Q: What does PET-MAD-S 1.6 (machine-learned potential) give for In2Ga3P4Sb (R3m) (remark: without LO-TO splitting)?
A: The highest zone-center phonon frequency is 373 cm⁻¹.

Q: What does r2SCAN give for NiAu$_{2}$CuSn$_{2}$ (#71) (at 4 GPa) (remark: without LO-TO splitting)?
A: The highest zone-center phonon frequency is 200 cm⁻¹.

Q: What does MACE-MPA-0+D3(BJ) (machine-learned potential) give for Ca2LaNbO6 (R-3) (remark: without LO-TO splitting)?
A: The highest zone-center phonon frequency is 724 cm⁻¹.

Q: What does LDA give for PdAuIn$_{2}$ (#164) (-3% biaxial strain in the (0001) plane) (remark: without LO-TO splitting)?
A: The highest zone-center phonon frequency is 181 cm⁻¹.

Q: What does PBEsol give for RbKTl$_{2}$In$_{4}$Te$_{4}$ (#12) (on the lattice of RbKTl2Au4Te4) (remark: without LO-TO splitting)?
A: The highest zone-center phonon frequency is 166 cm⁻¹.

Q: What does PBEsol give for Be$_{2}$HgSSe$_{2}$ (#36) (remark: without LO-TO splitting)?
A: The highest zone-center phonon frequency is 541 cm⁻¹.

Task: estimate the EAM (force field) result for TaCu2 (P6/mmm) (remark: without LO-TO splitting).
Answer: highest zone-center phonon frequency 247 cm⁻¹

Q: What does HSE06 give for LaScIn$_{2}$O$_{6}$ (#148) (remark: without LO-TO splitting)?
A: The highest zone-center phonon frequency is 599 cm⁻¹.

Q: What does r2SCAN+rVV10 give for ordered ZrS$_{1.5}$Te$_{0.5}$ (#156) (+0.5% biaxial strain in the (0001) plane) (remark: without LO-TO splitting)?
A: The highest zone-center phonon frequency is 326 cm⁻¹.

Task: estimate the r2SCAN+D3(BJ) result for ordered LiCl$_{0.5}$Br$_{0.5}$ (#115) (remark: without LO-TO splitting).
Answer: highest zone-center phonon frequency 394 cm⁻¹

Q: What does GFN1-xTB (tight binding) give for GaAl$_{3}$P$_{3}$Sb (#8) (at 1 GPa) (remark: without LO-TO splitting)?
A: The highest zone-center phonon frequency is 414 cm⁻¹.

Task: estimate the r2SCAN result for chalcopyrite silver indium sulfide (#122) (+2% uniaxial strain along [100], other dimensions held) (remark: without LO-TO splitting).
Answer: highest zone-center phonon frequency 317 cm⁻¹

Task: estimate the HSE06 result for Hf$_{2}$V$_{3}$Co (#166) (-2% uniaxial strain along [11-20]) (remark: without LO-TO splitting).
Answer: highest zone-center phonon frequency 333 cm⁻¹

Task: estimate the r2SCAN result for CuGa$_{3}$Sb$_{2}$Te$_{2}$ (#115) (remark: without LO-TO splitting).
Answer: highest zone-center phonon frequency 229 cm⁻¹

Task: estimate the r2SCAN result for AlBN2 (R3m) (remark: without LO-TO splitting).
Answer: highest zone-center phonon frequency 1025 cm⁻¹

Q: What does PET-OMAD-S (machine-learned potential) give for TiPdAu (I4mm) (-1.5% biaxial strain in the (110) plane) (remark: without LO-TO splitting)?
A: The highest zone-center phonon frequency is 230 cm⁻¹.